## Aurivillius-phase SrBi2Ta2O9 (space group Cmc21), interstitial Pt, in the growth that favours it most, with chemical potentials relative to the elements of 0 eV for Pt
r2SCAN with HSE06 band edges results
remark: a lower state may be missing; not checked against measurements
formation energy (charge +4, Fermi level at VBM): -4.82 eV
formation energy (charge +3, Fermi level at VBM): -3.41 eV
formation energy (charge +2, Fermi level at VBM): -2.14 eV
defect formation enthalpy with the Fermi energy at midgap: 1.63 eV

## bare TiN(100), C atom (in C6H14N; bonded to H, N and 2 C; one of 2 alike) of the adsorbed product of the step SiH3(NiPr2) → SiH3* + NiPr2*, coverage 0.86 per nm²
PBEsol ΔSCF on r2SCAN+rVV10 geometries results
remark: its lab check passed, but had no case like this; the product may have lower forms; the hole is probably overscreened in this small cell
E_B(C 1s) (E_F = 0, calibrated to one experimental line): 286.30 eV

## 4H-SiC(0001), with one H on each top Si atom, etch step (*C)3Si• + CH3F(g) → (*C)3SiF + CH3(g) (the dangling bond taking F from CH3F), 0.98 nm² cell
transition-state theory on r2SCAN+rVV10 results
remark: this method missed its lab check on barriers; a barrierless path may exist; on the hexagonally stacked one of this polytype's two terraces; semilocal DFT tends to lower or remove radicals' barriers
log10 of the reaction rate per free site in s⁻¹ from the gas phase at 1 Torr and 25 °C: -3.8
log10 of the reaction rate per free site in s⁻¹ from the gas phase at 1 Torr and 250 °C: -0.5
log10 of the reaction rate per free site in s⁻¹ from the gas phase at 1 Torr and 600 °C: 1.5
log10 of the rate constant in s⁻¹ for reaction from the adsorbed state at 25 °C: 3.2

## fragmentation of surface-bound Al(CH3CH(CH2)CH3)3F into Al(CH3CH(CH2)CH3)2F and CH3CH(CH2)CH3 adsorbates on the (110) face of RuAl with a mixed aluminum–ruthenium top layer
harmonic transition-state theory on rev-vdW-DF2 results
remark: this method missed its lab check on barriers
base-10 logarithm of the forward reaction rate constant in s⁻¹ at 200 °C: 10.2
base-10 logarithm of the forward reaction rate constant in s⁻¹ at 300 °C: 10.8
base-10 logarithm of the forward reaction rate constant in s⁻¹ at 400 °C: 11.2
log10(k_rev/s⁻¹) at 300 °C, per site at unit coverages: -0.3

## amorphous mixed oxide of indium, gallium and zinc in the atomic proportions 3:1:2, In atom (neighbours O at 2.08, 2.08, 2.09, 2.21 and 2.25 Å; nearest metal In at 3.18 Å; 4.88 Å from the defect) at an O vacancy with one H 2.2 Å away (charge 0; as H on metal; the missing O was bonded to 2 In and 1 Ga; the metals nearest to the vacant site are Ga at 1.7 Å, In at 2.0 Å, In at 2.4 Å, Ga at 3.4 Å and Zn at 3.5 Å)
HSE06 on r2SCAN geometries results
remark: a learned potential made the glass; this form is never the stable one in HSE06
N_s↑ − N_s↓ in the atom's PAW sphere: 0.005 electrons
on-site p spin magnetisation within the PAW radius: 0.004 electrons
l = 2 spin population in the atom's PAW augmentation sphere: 0.001 electrons

## HfO2 on GaN(0001), Ga atom (bonded to 4 N at 1.90 to 1.98 Å; 1.9 Å from the defect's centre; 1.6 Å into the GaN from the interface at the N face (000-1) of GaN) at an N dangling bond (backed by three Ga) (charge -1; 0.9 Å into the GaN from the interface at the N face (000-1) of GaN) in a stack
r2SCAN ΔSCF on HSE06 geometries results
remark: atoms' shifts narrowly missed their lab check; one small model of the interface
change in the same atom's Ga 2p binding energy on introducing the defect: -0.71 eV

## alpha-quartz germanium oxide (space group P3121), Ti hopping between interstitial positions, path: the lowest for long-range travel along one line, charge +4
HSE results
remark: a rival form or path lies close; not checked against measurements
ΔV_m (> 0 if the migration barrier rises under compression): 4.2 Å3
biaxial strain sensitivity of the activation energy for migration, (001) plane, tension positive: -16 meV/%
(∂E_m/∂ε)_min over orientations, uniaxial stress along [100], tension positive: -54 meV/%
maximum strain derivative of the migration barrier over orientations, uniaxial stress along [100] (tensile strain positive): 23 meV/%

## bare NiO(100), etch step *OH + *OH → *O + H2O(g) (H2O forming from OH and a neighbouring OH; once the site has reacted with 2 HBr), 1.38 nm² cell
HSE06-D3(BJ)//r2SCAN+rVV10 results
remark: not checked against measurements; a higher saddle may lie on the way; includes a rearrangement after desorption; no Hubbard U; the initial surface may have a lower form
highest overall barrier between any state and a later state, with the desorption step counted: 1.84 eV

## rhodium aluminide (space group Pm-3m), Re_Rh defect, rich limits from the elemental reference phases or the onset of spontaneous vacancy formation, neglecting secondary compound phases
optB86b-vdW on r2SCAN geometries results
remark: not checked against measurements
heat of solution of bulk rhenium at the Rh-rich limit: 1.59 eV
heat of solution of bulk rhenium at the Al-rich limit: -0.14 eV

## the aqueous cleavage of the Si-O bond of Si(OSiH3)2(OH)-OH (a cluster model of SiO2) by two HF, 3 further explicit waters, etchant at 1 mol/L, its parts already together, associative path
ωB97M-V/SMD//B3LYP-D4 results
remark: this method missed its lab check
Gibbs free energy of the reactant complex relative to the separated reactants at 25 °C: 30.2 kJ/mol
first transition-state free energy with respect to infinitely separated reactants (silicon–fluorine bond formation and hydrogen transfer, 25 °C): 60.4 kJ/mol
relative free energy ΔG of the adduct IM1 at 25 °C (separated reactants taken as zero): 47.0 kJ/mol
free energy of intermediate 2 (an adduct) with respect to the isolated reactants at 25 °C: 26.9 kJ/mol
Gibbs free energy of TS3 (Si-O bond cleavage) relative to the separated reactants at 25 °C: 33.6 kJ/mol
G_rel of the product complex (25 °C, reference: infinitely separated reactants): 6.8 kJ/mol

## beta-gallia, Sb_Ga defect, Ga site with O coordination number 6 and average bond distance 2.00 Å, supercell moment 1 μB for charge +1, 0 μB for charge 0
r²SCAN results
remark: one charge is never the lowest (negative U); the host also self-traps holes; such values missed their lab check
free-to-bound emission linewidth at 0 K (hole capture in charge state 0): 0.56 eV

## near-interface C_O after H addition in a stack of amorphous Al2O3 on (001)-oriented bixbyite In2O3, at a depth of 6.2 Å from interface 1 in bixbyite In2O3
TASK results
remark: one site in one model; the passivant doesn't stay bonded at the defect; includes a wider rearrangement of the stack; an unsure charge correction; its depth differs with its charge; the same calculation in HSE06 missed its lab check
position of the +7/+5 defect level above the bixbyite In2O3 valence band maximum: 1.29 eV
position of the +5/+3 defect level above the bixbyite In2O3 valence band maximum: 1.42 eV